When Na3Ir3Se5S (space group Cm) is calculated with HSE06 hybrid DFT, the average bond length from S to its 3 closest atoms is 2.416 angstrom and the average bond length from Se to its 3 closest atoms is 2.506 angstrom.